Computed values

RPA@r2SCAN predicts that VCu₂ (P6/mmm) has an E_form of 0.1 eV/atom.
DFT-HSE06 predicts that CdZn₄SeTe₄ (Imm2) (remark: doubtful: it includes the strain energy of another functional's geometry) has an E_form of -0.6 eV/atom.
DFT-HSE06 gives CaCu₄Cd (F4̄3m) an E_form of -0.1 eV/atom.
DFT-HSE06 gives Hg2MnZnS2Se2 (Cm) (remark: not the ground state) an E_form of -0.6 eV/atom.
DFT-r2SCAN gives HfTaAsP (P6̄m2) an E_form of -1.0 eV/atom.
optB88-vdW predicts that lithium thiogallate (I4̄2d) has an E_form of -1.2 eV/atom.
PET-OMat-S (machine-learned potential) gives ordered InAs₀.₅P₀.₅ (Cm) an E_form of -0.2 eV/atom.
r2SCAN+D3(BJ) gives BaAg₂SiSe₃S (Cm) an E_form of -1.0 eV/atom.